First-principles data

| compound | case | theory | remark | result |
|---|---|---|---|---|
| the reaction AlH3(N(CH3)3)* → AlH3* + N(CH3)3* on Al-terminated Al3Ta(110) precovered with 7.2 Br per nm² | 1.4 nm² cell | rev-vdW-DF2 | the layer has a lower arrangement that the search missed; the surface itself rearranges; may include a further rebuilding of the surface; the saddle is mainly another motion than the bond's breaking | d(Al–N) at the transition state for the bond being cleaved 3.57 Å; magnitude of the TS imaginary frequency with the slab atoms held fixed 48 cm-1; net Bader charge of the adsorbate at the transition state -0.52 e; change in forward activation energy on including zero-point energy -0.05 eV |
| Al(CH2CHCH2)(N(CH3)2)* → Al(CH2CHCH2)* + N(CH3)2* on the Al-terminated NiAl(100) surface | - | rev-vdW-DF2 | - | d(Al–N) at the transition state for the bond being cleaved 2.96 Å; magnitude of the TS imaginary frequency with the slab atoms held fixed 70 cm-1; change in forward activation energy on including zero-point energy -0.06 eV |
| reaction AlH3(N(CH3)3)* → AlH3* + N(CH3)3* on Al-terminated D023-ZrAl3(110) | - | rev-vdW-DF2 | - | d(Al–N) at the transition state for the bond being cleaved 3.17 Å; magnitude of the TS imaginary frequency with the slab atoms held fixed 50 cm-1; net Bader charge of the adsorbate at the transition state -1.21 e; change in forward activation energy on including zero-point energy -0.07 eV |
| reaction Al(iPr-amd)Cl2* → AlCl2* + iPr-amd* on Al/Cu-terminated η2-CuAl(001) (axes b < c < a) | iPr-amd: N,N'-diisopropylacetamidinate | rev-vdW-DF2 | - | d(Al–N) at the transition state for the bond being cleaved 2.62 Å; magnitude of the TS imaginary frequency with the slab atoms held fixed 83 cm-1; net Bader charge of the adsorbate at the transition state -0.83 e; change in forward activation energy on including zero-point energy 0.00 eV |